## gas-phase reaction Al(CH3)ClI → AlI + CH3Cl
CCSD(T)//PBE0-D3(BJ) results
remark: the same calculation in ωB97M-V missed its lab check on main-group barriers
activation enthalpy ΔH‡ at 298 K, one step: 427.0 kJ mol⁻¹

## the gas-phase reaction ZnEt2 + H2S → ZnEt(SH) + C2H6
ωB97M-V//PBE0-D3(BJ) results
remark: not checked against measurements; the barrier from the reactants' complex may be much higher
single-step enthalpy barrier at 298 K from separated reactants: 73.0 kJ mol⁻¹
single-step Gibbs energy of the transition state relative to separated reactants at 298 K and 1 bar: 117 kJ mol⁻¹
single-step Gibbs energy of the transition state relative to separated reactants at 500 K and 1 bar: 148 kJ mol⁻¹
single-step Gibbs energy of the transition state relative to separated reactants at 700 K and 1 bar: 178 kJ mol⁻¹

## gas-phase reaction MoCl5 + Si(OH)2(OSiH3)2 → Mo(OSi(OH)(OSiH3)2)Cl4 + HCl, second reactant: a molecular model of a geminal silanol; surface modeled: silica
ωB97M-V//ωB97X-D3(BJ) results
remark: not checked against measurements
ΔH‡ (298 K, doublet path, vs. separated reactants): -6.2 kJ mol⁻¹

## gas-phase reaction Bi(OtBu)3 + H2O → Bi(OH)(OtBu)2 + tBuOH
ωB97M-V//PBE0-D3(BJ) results
remark: not checked against measurements; the barrier from the reactants' complex may be much higher
single-step enthalpy barrier at 298 K from separated reactants: 19.3 kJ mol⁻¹
single-step Gibbs energy of the transition state relative to separated reactants at 298 K and 1 bar: 70 kJ mol⁻¹
single-step Gibbs energy of the transition state relative to separated reactants at 500 K and 1 bar: 104 kJ mol⁻¹
single-step Gibbs energy of the transition state relative to separated reactants at 700 K and 1 bar: 138 kJ mol⁻¹

## gas-phase protolysis Pt(acac)2 + HCl → Pt(acac)Cl + Hacac, Hacac: acetylacetone (enol), acac: acetylacetonate
r²SCAN-D4//ωB97X-D3(BJ) results
remark: the same calculation in ωB97M-V missed its lab check on activation energies; the saddle lies below the separated products
ΔH‡(298 K) relative to separated reactants on the singlet surface: 96.9 kJ mol⁻¹

## gas-phase reaction HfCl3(NHEt) → HfHCl3 + HN=CHMe
PBE0-D3(BJ) results
remark: not checked against measurements; the saddle lies below the separated products
ΔH‡_298K for a single step: 166.7 kJ mol⁻¹
activation entropy ΔS‡ at T = 298 K and p = 1 bar for a single step: -16 J/(mol K)

## gas-phase reaction SnI4 + H2O → SnI3(OH) + HI
ωB97M-V//PBE0-D3(BJ) results
remark: not checked against measurements; the barrier from the reactants' complex may be much higher
single-step enthalpy barrier at 298 K from separated reactants: 88.0 kJ mol⁻¹
single-step Gibbs energy of the transition state relative to separated reactants at 298 K and 1 bar: 126 kJ mol⁻¹
single-step Gibbs energy of the transition state relative to separated reactants at 500 K and 1 bar: 152 kJ mol⁻¹
single-step Gibbs energy of the transition state relative to separated reactants at 700 K and 1 bar: 178 kJ mol⁻¹

## gas-phase reaction SiMe3Cl + NH3 → SiMe2Cl(NH2) + CH4
ωB97M-V//PBE0-D3(BJ) in PySCF results
remark: not checked against measurements; the barrier from the reactants' complex may be much higher
single-step enthalpy barrier at 298 K from separated reactants: 224.6 kJ mol⁻¹

## gas-phase protolysis CoCp(CO)2 + HCOOH → Co(HCOO)(CO)2 + CpH
r²SCAN-D4//ωB97X-D3(BJ) results
remark: the same calculation in ωB97M-V missed its lab check on activation energies
ΔH‡(298 K) relative to separated reactants on the singlet surface: 136.0 kJ mol⁻¹

## the gas-phase silylation SiH2Cl2 + SiH4 → SiH3SiHCl2 + H2
PBE0-D3(BJ)//ωB97X-D3(BJ) results
remark: not checked against measurements
ΔH‡(298 K) relative to separated reactants on the singlet surface: 246.1 kJ mol⁻¹

## vapor-phase conversion of RhCl(CO) into RhH$_2$Cl(CO) via H$_2$ oxidative addition
ωB97M-V//ωB97X-D3(BJ) results
remark: this method missed its lab check on activation energies
298 K activation enthalpy for the triplet channel measured from the separated-reactant asymptote: 127.8 kJ mol⁻¹

## gas-phase reaction Al(CH3CH(CH3)O)(N(CH3)2)2 → AlH(N(CH3)2)2 + CH3C(CH3)O
r²SCAN-D4//PBE0-D3(BJ) results
remark: the same calculation in ωB97M-V missed its lab check on main-group barriers; the saddle lies below the separated products
activation enthalpy ΔH‡ at 298 K, one step: 137.5 kJ mol⁻¹

## gas-phase reaction HfCpCl3 + SiH3OH → Hf(OSiH3)CpCl2 + HCl, second reactant: a molecular model of a lone silanol, in its smallest model; surface modeled: silica
ωB97M-V//ωB97X-D3(BJ) results
remark: not checked against measurements
ΔH‡(298 K) relative to separated reactants on the singlet surface: 5.6 kJ mol⁻¹

## gas-phase reaction SiMe(NMe2)3 + NH3 → Si(NH2)(NMe2)3 + CH4
r²SCAN-D4//PBE0-D3(BJ) results
remark: not checked against measurements; the barrier from the reactants' complex may be much higher
single-step enthalpy barrier at 298 K from separated reactants: 216.2 kJ mol⁻¹

## gas-phase reaction GaH2(OEt) → GaH + EtOH
r²SCAN-D4//PBE0-D3(BJ) results
remark: not checked against measurements
ΔH‡_298K for a single step: 217.4 kJ mol⁻¹

## gas-phase reaction TiEt4 + NH3 → TiEt3(NH2) + C2H6
ωB97M-V//PBE0-D3(BJ) results
remark: not checked against measurements; the barrier from the reactants' complex may be much higher
single-step enthalpy barrier at 298 K from separated reactants: 47.8 kJ mol⁻¹
single-step Gibbs energy of the transition state relative to separated reactants at 298 K and 1 bar: 102 kJ mol⁻¹
single-step Gibbs energy of the transition state relative to separated reactants at 500 K and 1 bar: 137 kJ mol⁻¹
single-step Gibbs energy of the transition state relative to separated reactants at 700 K and 1 bar: 171 kJ mol⁻¹